Computed values

compound & space group & case & functional & remark & result \\
\hline
amorphous InGaZnO4 of low density (5.24 g/cm³) & - & O atom (bonded to 1 In and 3 Zn; 3.44 Å from the defect) at an O vacancy (charge 0; the missing O was bonded to 2 Ga and 1 Zn; nearest metals Zn at 1.4 Å, Ga at 1.7 Å, Ga at 2.8 Å, Ga at 3.6 Å and In at 3.7 Å) & HSE06 on r²SCAN geometries & such values missed their lab check; a learned potential made the glass & ¹⁷O QCC (C_Q) 1.81 MHz \\
2×1-reconstructed clean Si(001) & - & reaction P (second layer) + Si (top layer) → P (top layer) + Si (second layer) (direct exchange between the top two layers; the two bonded atoms swap places directly, with no adatom or vacancy to help), 2.36 nm² cell & RPBE//r²SCAN+rVV10 & not checked against measurements; a bare dimer is flat rather than buckled in some state; a structure isn't fully relaxed; its electronic state is in doubt & barrier for the reverse reaction 1.69 eV \\
strontium subnitride & R$\bar{3}$m & r2SCAN structure & LAK + Boltzmann transport with a constant mean free path & the same calculation in r2SCAN missed its lab check; without dispersion, so weakly bound layers or chains may lie too far apart; so anisotropic that a polycrystal's value can lie far from the mean & ordinary low-field Hall coefficient R$_H$ for B ∥ a at 295 K (negative for electrons) -3.24 ×10⁻¹⁰ m³/C; ordinary Hall resistivity per unit field ρ$_H$/B at 295 K for weak B along c (negative for electron-like conduction) -5.42 ×10⁻¹⁰ m³/C; direction-averaged ordinary low-field Hall coefficient R$_H$ at 295 K (negative for electrons) -3.96 ×10⁻¹⁰ m³/C \\
polar orthorhombic (Pca21) Hf$_{0.25}$Zr$_{0.75}$O$_2$ & - & stress-free, one quasi-random Zr24Hf8O64 cell, uniform polarization reversal through the tetragonal structure & DFT-LDA & the same calculation in r2SCAN+rVV10 missed its lab check; real films switch at far lower fields & intrinsic coercive field from the maximum slope of the switching path, forward 12.9 MV/cm; ideal coercive field from the steepest point of the switching energy profile, backward 12.8 MV/cm \\
N dopant at the O site of amorphous Ga-Zn-O with cation ratio Ga:Zn = 5:1 & - & at an O site originally bonded to Ga at 1.81 Å, Ga at 1.84 Å, Zn at 2.08 Å & HSE06 hybrid DFT & a learned potential made the glass; not checked against measurements, and a related check on crystals missed; a single hole may be bound too weakly; one site in one model & (1+/0) thermodynamic transition level below the conduction band edge 1.81 eV; (0/1-) thermodynamic transition level below the conduction band edge 1.48 eV; (1+/0) thermodynamic transition level above the valence band edge 1.56 eV; (0/1-) thermodynamic transition level above the valence band edge 1.89 eV \\
aqueous [Co(H3SiO4)(OH)(H2O)4] & - & octahedral, quartet, ligand bound by 1 O, protonated at O ×3; ligand, in any protonation state: silicate & ωB97M-V/SMD//B3LYP-D4 with 12 explicit outer waters & - & total IAO charge on the outer water molecules -0.07 e \\
monoclinic gallium oxide & - & complex of an aluminum dopant on a gallium site and the oxygen self-interstitial, charge -1, spin 1/2, on the Ga site with 6 O at a mean 2.00 Å, about C1 symmetry, nucleus: Ga with 5 O at 1.86 to 1.99 Å, 1.99 Å from the atom with the most spin & r²SCAN on HSE06 geometries & this charge is never the stable one; the isotropic part lacks core polarization; in a test radical the isotropic part was over 25% off the all-electron value & ⁶⁹Ga isotropic hyperfine coupling -77.5 MHz; ⁶⁹Ga anisotropic hyperfine parameter b (A∥ = a + 2b) -1.26 MHz \\
interstitial O$_2$ in a-InGaZnO with In:Ga:Zn = 1:1:4 & - & at a site beside a void where it rests at charge 0 as a triplet O2 molecule, with O bonded to no metal, and O bonded to Zn at 2.30 Å, Fermi level at the conduction band minimum, against O2 gas & HISS & a learned potential made the glass; not checked against measurements, and a related check on crystals missed; without dispersion; one site in one model & formation energy of the defect in the -1 charge state -0.01 eV \\
(0001) face of ruthenium with 25% of its hcp hollows filled by oxygen in a 2×2 superstructure & - & C atom (in C6H5S; bonded to H and 2 C, and to Ru of the surface; C-C 1.44 to 1.45 Å, C-surface Ru 2.20 Å; one of 3 alike) of reacted PhSH (split into C6H5S (on O and Ru) and H (on Ru)), coverage 0.99 per nm² & r²SCAN ΔSCF on r²SCAN+rVV10 geometries & its lab check passed, but had no case like this; other products may be lower & C 1s binding energy (referenced to the Fermi level, calibrated to one measured line) 283.87 eV \\
parallel bilayer of trigonal prismatic WSe$_2$ with metal over metal and anion over anion & - & at -2% biaxial strain, sites lettered from the bottom, anions in capitals & r²SCAN+rVV10 & not checked against measurements & relative energy with respect to AbA BcB stacking 64.31 meV per unit cell; vertical separation between the closest atomic planes of neighboring layers 3.865 Å \\
elementary step Ni(CH$_3$N(CH$_3$)CH$_2$C(CH$_3$)O)(ads) → Ni(ads) + CH$_3$N(CH$_3$)CH$_2$C(CH$_3$)O(ads) on the mixed Ni/Si-terminated NiSi(111) surface & - & - & RPBE//rev-vdW-DF2 & this method puts whole depositions too far uphill & reaction energy with each species adsorbed separately -0.16 eV \\
alpha-Al2O3 & R-3c & interstitial H, net spin 1 μB at charge 0 and 0 μB at charge -1 & DD-r²SCAN & one charge is never the lowest (negative U); such values missed their lab check & E(q = 0, R$_{eq}$ of q = -1) − E(q = 0, R$_{eq}$ of q = 0) 2.72 eV; HR factor, q = 0, starting at the q = -1 geometry 47; effective mode energy in charge state 0, one-dimensional 0/-1 configuration coordinate 54 meV; E(q = -1, R$_{eq}$ of q = 0) − E(q = -1, R$_{eq}$ of q = -1) 2.61 eV; HR factor, q = -1, starting at the q = 0 geometry 44; effective mode energy in charge state -1, one-dimensional 0/-1 configuration coordinate 55 meV \\
amorphous indium gallium zinc oxide with an atomic ratio of In:Ga:Zn = 5:1:6 & - & Ga atom (bonded to 5 O; 3.75 Å from the defect) at an O vacancy holding one H (charge -1; as H on metal; the missing O was bonded to 2 In and 2 Zn; nearest metals Zn at 2.0 Å, Zn at 2.1 Å, In at 2.1 Å, In at 2.3 Å and In at 3.7 Å) & r2SCAN meta-GGA & not checked against measurements; a learned potential made the glass; metals trap two of the electrons, and in HSE06 such forms are almost never as stable as charge +1; includes a lasting rearrangement of the glass; without the cell's charged background, about 0.2 eV higher per unit of positive charge; with the core hole its sign may differ & ΔE$_B$(Ga 1s, initial state) with respect to the pristine-film Ga average 0.07 eV; Ga 1s binding energy shift in the initial-state approximation, relative to the same atom without the defect 0.02 eV \\
silicon-I & - & complex of nitrogen on a lattice site and oxygen in an interstitial position, charge 0, C1 symmetry, local vibrational mode: the 4th highest of 4 & r2SCAN meta-GGA & - & kinetic energy distribution (KED) fraction for one silicon atom 1.64 Å from the defect's oxygen 0.41; kinetic energy distribution (KED) fraction for one silicon atom 1.62 Å from the defect's oxygen 0.39; kinetic energy distribution (KED) fraction for the O atom in the defect 0.10; kinetic energy distribution (KED) fraction for the N atom in the defect 0.05; kinetic energy distribution (KED) fraction for one silicon atom 1.81 Å from the defect's nitrogen 0.03 \\
isolated B⁰–Rh⁰ atom pair & - & lowest electronic state found, head-on collision, by centre-of-mass energy & scalar-relativistic ωB97M-V & not checked against measurements & minimum interatomic separation R$_{min}$ in a collision at 1000 eV 0.3824 Å; minimum interatomic separation R$_{min}$ in a collision at 3000 eV 0.2428 Å \\
H/Ir(111) with 23.6 H atoms nm⁻² adsorbed on the originally clean surface & - & reaction H(g) → H(surface), 0.76 nm² cell & r²SCAN+rVV10 & this method missed its lab check & ΔE$_r$ averaged over coverage from 0 to this value -2.75 eV \\
hydroxylated m-ZrO$_2$($\bar{1}$11) with 4.5 bridging OH/nm² & - & MoCl5 adsorbed on a full inhibitor layer of butanethiol (bound by BuSH + OH* → C4H9S* + H2O; 3.0 per nm²), 1.33 nm² cell & rev-vdW-DF2//r²SCAN+rVV10 & not checked against measurements & molecular ΔE$_{ads}$ (negative for binding) -2.10 eV \\
gas-phase negative ion formation via e⁻ + GeH$_2$FCl → GeHFCl⁻ + H & - & - & PBE0-D3(BJ)//ωB97X-D3(BJ) & not checked against measurements & thermodynamic threshold energy at 0 K 0.57 eV \\
gaseous Ir(EtCp)(C2H4)⁻ & - & doublet, anion of: (ethylcyclopentadienyl)(ethylene)iridium & ωB97X-D3(BJ) & - & shortest center-to-ligand Ir-C distance 2.074 Å; maximum Ir–C distance (central atom to ligand) 2.273 Å; C2H4-Ir-EtCp angle 167 degrees \\
perovskite (BaZrO$_3$)_8 containing 4 substitutional Ca at Ba positions & - & one quasi-random cell, stress-free, space group Pm, pseudocubic axes a ≤ b ≤ c & DFT-LDA & the same calculation in r2SCAN+rVV10 missed its lab check; the perovskite cell's tilts and polarity may come from its cation order; the cell is polar, so this may be a frozen ferroelectric's response & frequency of the soft mode polarized along a 68 cm⁻¹; b-axis soft-mode frequency 84 cm⁻¹; soft TO mode frequency for E ∥ c 163 cm⁻¹; relative weight of the soft mode in the phonon part of the permittivity (E ∥ a) 0.14; soft-mode dielectric strength normalised to the sum over all polar phonons (E ∥ b) 0.11; Δε$_{soft}$/ε$_{ion}$ along c 0.14 \\
ε-TaN(10$\bar{1}$1) slab with a layer of C adatoms on its N-terminated surface & - & 1.12 nm² cell & optB88-vdW//rev-vdW-DF2 & not checked against measurements; the surface itself rearranges; lies above a mixture of thinner and denser layers in rev-vdW-DF2 & mean reaction energy per adsorbate for forming the adlayer from CH$_4$(g) and H$_2$(g), at 7.1 nm⁻² 2.77 eV \\
bond-breaking step CH$_2$C(O)CHC(CH$_2$)O* → CH$_2$C(O)CHC(CH)O* + H* on oxygen-precovered rhodium (111), 6.0 O nm⁻² & - & 1.01 nm² cell & RPBE//rev-vdW-DF2 & not checked against measurements & reaction energy with each species adsorbed separately 0.77 eV \\
ruthenium aluminide & Pm$\bar{3}$m & suspended (111)-oriented film, 1.12 nm in thickness,, 13 atomic layers, both faces Al-terminated, 300 K, current along [10-1] & RPBE on rescaled r²SCAN geometries & not checked against measurements & Sharvin conductance per unit width with E$_F$ shifted by -0.2 eV 12.4 G₀/nm; Sharvin conductance per unit width with E$_F$ shifted by -0.1 eV 11.2 G₀/nm; Sharvin conductance per unit width with E$_F$ shifted by +0.1 eV 8.69 G₀/nm; Sharvin conductance per unit width with E$_F$ shifted by +0.2 eV 7.42 G₀/nm \\
gas-phase reaction BH2(SiMe3) → BH + SiHMe3 & - & - & r²SCAN-D4//PBE0-D3(BJ) & not checked against measurements; the program warned about an electronic state & ΔH_298K for the reaction 336.5 kJ mol⁻¹ \\